tetragonal GeO2, Zn(Ge) center, charge +1, spin 3/2, about C2h symmetry, nucleus: O with 2 Ge at 1.86 Å and 1 Zn at 1.95 Å, 2.84 Å from the atom with the most spin, mean of 2 alike
functional: r2SCAN on HSE06 geometries
¹⁷O quadrupolar coupling constant C_Q: 7.23 MHz
atomic spin population (Voronoi partitioning): 0.111 electrons

zinc oxide (ZnO), Re(Zn) center, charge +3, spin 1, about C3v symmetry, nucleus: O with 4 Zn at 1.93 to 1.99 Å, 3.99 Å from the atom with the most spin, mean of 6 alike
functional: r2SCAN on HSE06 geometries
¹⁷O quadrupolar coupling constant C_Q: -0.35 MHz
atomic spin population (Voronoi partitioning): 0.003 electrons

rutile TiO2 [P42/mnm], Mg(Ti)–Va(O) complex, charge +1, spin 1/2, about C1 symmetry, nucleus: O with 3 Ti at 1.93 to 2.14 Å, 2.58 Å from the atom with the most spin
functional: r2SCAN on HSE06 geometries
remark: this charge is never the stable one
¹⁷O quadrupolar coupling constant C_Q: -1.64 MHz
atomic spin population (Voronoi partitioning): 0.072 electrons

theta-Al2O3, F(O)–Hf(Al) complex, charge -1, spin 1/2, on the O site with 3 Al at a mean 1.83 Å and the Al site with 6 O at a mean 1.93 Å, about C1 symmetry, nucleus: O with 3 Al at 1.74 to 1.87 Å, 3.46 Å from the atom with the most spin
functional: r2SCAN on HSE06 geometries
¹⁷O quadrupolar coupling constant C_Q: 3.94 MHz
atomic spin population (Voronoi partitioning): 0.019 electrons

HfO2 [Pca21], Ti on Hf's site next to Zr on Hf's site, charge +1, spin 1/2, about C1 symmetry, nucleus: O with 2 Hf at 2.14 to 2.26 Å, 1 Ti at 2.15 Å and 1 O at 2.30 Å, with the most spin
functional: r2SCAN on HSE06 geometries
remark: a lower, rearranged state exists; the electron may be partly the host's own
¹⁷O quadrupolar coupling constant C_Q: -8.44 MHz
atomic spin population (Voronoi partitioning): 0.566 electrons

aluminum nitride (AlN), O(N)–Zr(Al) complex, charge -1, spin 1/2, about Cs symmetry, nucleus: O with 3 Al at 1.78 to 1.96 Å and 1 Zr at 2.11 Å, part of the defect, 2.11 Å from the atom with the most spin
functional: PBEsol on HSE06 geometries
remark: the sign means little, as η is near 1
¹⁷O quadrupolar coupling constant C_Q: -2.34 MHz

C-type Y2O3, Ge(Y)–H(i) complex, charge +1, spin 1/2, on the Y site with 6 O at a mean 2.28 Å, about C1 symmetry, nucleus: O with 1 Ge at 1.81 Å and 3 Y at 2.33 to 2.53 Å, 1.81 Å from the atom with the most spin
functional: r2SCAN on HSE06 geometries
remark: this charge is never the stable one
¹⁷O quadrupolar coupling constant C_Q: -5.64 MHz
atomic spin population (Voronoi partitioning): 0.064 electrons

hafnium zirconium oxide (HfZrO4) [Pc], Y(Zr) center, polar orthorhombic phase, Hf and Zr in alternate (001) planes, charge +1, spin 1, about C1 symmetry, nucleus: O with 2 Zr at 2.07 to 2.15 Å and 1 Hf at 2.16 Å, 2.58 Å from the atom with the most spin
functional: PBEsol on HSE06 geometries
remark: a lower, rearranged state exists; the sign means little, as η is near 1
¹⁷O quadrupolar coupling constant C_Q: 1.14 MHz

A-La2O3, Si(La)–O(i) complex, charge 0, spin 1/2, about C1 symmetry, nucleus: O with 4 La at 2.31 to 2.54 Å, part of the defect, 5.75 Å from the atom with the most spin
functional: r2SCAN on HSE06 geometries
remark: this charge is never the stable one
¹⁷O quadrupolar coupling constant C_Q: -1.17 MHz
atomic spin population (Voronoi partitioning): 0.000 electrons

α-quartz SiO2 [P3221], B(Si)–S(O) complex, charge 0, spin 1/2, about C1 symmetry, nucleus: O with 2 Si at 1.61 Å, 3.02 Å from the atom with the most spin
functional: r2SCAN on HSE06 geometries
¹⁷O quadrupolar coupling constant C_Q: -5.10 MHz
atomic spin population (Voronoi partitioning): 0.018 electrons

antiferrodistortive TiSrO3, Ir(Ti) center, charge +1, spin 1, about C1 symmetry, nucleus: O with 1 Ir at 1.88 Å, 1 Ti at 2.13 Å and 2 Sr at 2.68 to 2.69 Å, 1.88 Å from the atom with the most spin
functional: r2SCAN on HSE06 geometries
remark: some of the distortion may be the host's own
¹⁷O quadrupolar coupling constant C_Q: -3.81 MHz
atomic spin population (Voronoi partitioning): 0.279 electrons

zircon-type ZrSiO4, N(O)–N(O) complex, charge -1, spin 1/2, about C1 symmetry, nucleus: O with 1 Si at 1.63 Å and 2 Zr at 2.13 to 2.26 Å, 2.81 Å from the atom with the most spin
functional: DD-PBE0 on HSE06 geometries
remark: this charge is never the stable one; the sign means little, as η is near 1
¹⁷O quadrupolar coupling constant C_Q: -2.68 MHz